MgZrO3 [R-3], ion: H, by: interstitial, directions: 3 | a learned potential (on structures that it relaxed and DFT didn't) | energy barrier for interstitial hydrogen migration in three dimensions from a machine-learned interatomic potential 0.628 eV